{"compound": "Ag9Au2Ba3", "space_group": "Immm", "method": "r2SCAN", "DOS(EF) (with SOC) [per eV per atom]": 0.32}
{"compound": "Ba3O9Pu2Sc", "space_group": "P-3m1", "method": "r2SCAN", "DOS(EF) (with SOC) [per eV per atom]": 0.79}
{"compound": "SnTe5Zr4", "space_group": "C2/m", "method": "r2SCAN+rVV10", "DOS(EF) (with SOC) [per eV per atom]": 0.44}
{"compound": "Co5PtTe12", "space_group": "C2/m", "method": "r2SCAN+rVV10", "DOS(EF) (with SOC) [per eV per atom]": 0.44}
{"compound": "AlAuCu4", "space_group": "C2/m", "method": "r2SCAN", "DOS(EF) (with SOC) [per eV per atom]": 0.30}
{"compound": "CoMg3Pt12", "space_group": "P4/mmm", "method": "r2SCAN", "DOS(EF) (with SOC) [per eV per atom]": 0.85, "E_coh (SOC) [eV per atom]": 4.95}
{"compound": "monoclinic cobalt diantimonide", "space_group": "P2_1/c", "method": "r2SCAN", "DOS(EF) (with SOC) [per eV per atom]": 0.10}
{"compound": "K3NpS6V2", "space_group": "C2/m", "method": "r2SCAN", "DOS(EF) (with SOC) [per eV per atom]": 0.57}
{"compound": "CrTa4", "space_group": "I4/m", "method": "r2SCAN", "DOS(EF) (with SOC) [per eV per atom]": 1.06, "E_coh (SOC) [eV per atom]": 6.65}
{"compound": "Ce2N4TaU", "space_group": "P2/m", "method": "r2SCAN", "DOS(EF) (with SOC) [per eV per atom]": 0.79}
{"compound": "IrGaGe", "space_group": "F-43m", "method": "r2SCAN", "DOS(EF) (with SOC) [per eV per atom]": 0.55}
{"compound": "Ga6Ir4Sr", "space_group": "P-6m2", "method": "r2SCAN", "DOS(EF) (with SOC) [per eV per atom]": 0.30}